DFT results

Li2 Mg1 Se4 Sn1 (I-42m, no. 121), (001) facet by r2SCAN+rVV10 => surface energy 0.50 J/m2
S3 Sc5 Se5 (P2₁, no. 4), (001) facet by r2SCAN+rVV10 => surface energy 0.45 J/m2
Ir2 Si1 (Pnma, no. 62), (011) facet by r²SCAN => surface energy 2.33 J/m2
Al1 Li1 Mg1 S4 Zn1 (I-4, no. 82), (110) facet by r²SCAN => surface energy 0.65 J/m2
In2 N1 Ni4 Pd2 (I4/mmm, no. 139), (001) facet, spin polarisation off by r²SCAN => surface energy 1.34 J/m2
N4 Ti3 (Pm-3m, no. 221), (100) facet by r²SCAN => surface energy 0.96 J/m2
Ca1 In1 Te2 (P4/mmm, no. 123), (114) facet by r2SCAN+rVV10 => surface energy 0.48 J/m2
Cu5 S3 (C2/m, no. 12), (201) facet by GGA-PBEsol => surface energy 0.28 J/m2
ordered LiMg₀.₂₅Cd₀.₅Zn₀.₂₅TeBr (Pmc2₁, no. 26), (100) facet by r²SCAN => surface energy 0.21 J/m2
Nb1 S1 (I4₁md, no. 109), (116) facet by r²SCAN => surface energy 1.15 J/m2
defect chalcopyrite ZnAl₂Se₄, (101) facet by r2SCAN+rVV10 (remark: may be polar) => surface energy 0.66 J/m2
Na5 Sb1 Se8 W1 (I-4m2, no. 119), (112) facet by r2SCAN+rVV10 => surface energy 0.31 J/m2
Ti10ON10 (P4/mmm), (001) surface by r²SCAN => surface energy 0.88 J/m2
CsPd14AgBS2 (P1), (001) surface by RPBE => surface energy 0.21 J/m2
Ag12 Cd11 Eu1 Ga12 Te36 (Cm, no. 8), (110) facet by r2SCAN+rVV10 => surface energy 0.46 J/m2
Ba1 Ge1 Mg1 O4 (P6₃, no. 173), (10-10) facet by r²SCAN => surface energy 1.09 J/m2
Al13 Ge2 Zr5 (C2/m, no. 12), (22-3) facet by r²SCAN => surface energy 1.52 J/m2
B2 S3 (Cm, no. 8), (11-1) facet by r2SCAN+rVV10 (remark: may be polar) => surface energy 0.37 J/m2
Al1 Ir1 O8 Ta2 (P2, no. 3), (021) facet by r²SCAN (remark: may be polar) => surface energy 1.69 J/m2
N3 Ta1 Th1 (Pmn2₁, no. 31), (010) facet by GGA-PBEsol => surface energy 1.48 J/m2
LaRuSi2 (Cmcm), (010) surface by r²SCAN => surface energy 1.23 J/m2
Ni2AlSi (P63/mmc), (10-16) surface, no spin by r²SCAN => surface energy 2.01 J/m2
Bi7 Mg8 (P-3m1, no. 164), (0001) facet by r2SCAN+rVV10 => surface energy 0.29 J/m2
As4 Ba2 Sr1 (Fdd2, no. 43), (311) facet by r2SCAN+rVV10 (remark: may be polar) => surface energy 0.66 J/m2
Cs3 N8 Si2 W2 (Pmm2, no. 25), (100) facet by r²SCAN => surface energy 0.70 J/m2
La3MnAlS7 (P63), (10-11) surface by r²SCAN => surface energy 0.78 J/m2
Al2 Ni6 Zr3 (P-6m2, no. 187), (10-12) facet, spin polarisation off by r²SCAN => surface energy 2.10 J/m2
Co8 Si3 V12 Zn1 (R-3m, no. 166), (01-15) facet by r²SCAN => surface energy 2.58 J/m2
TaWSi4 (P6422), (10-13) surface by r²SCAN => surface energy 2.15 J/m2
SnI2 (P-3m1), (01-13) surface by r2SCAN+rVV10 => surface energy 0.17 J/m2
Cu3 Ge4 Ni9 Si2 (P-62m, no. 189), (0001) facet, spin polarisation off by r²SCAN => surface energy 1.44 J/m2
Co1 Fe5 Pd1 V1 (P4/mmm, no. 123), (001) facet by r²SCAN => surface energy 2.05 J/m2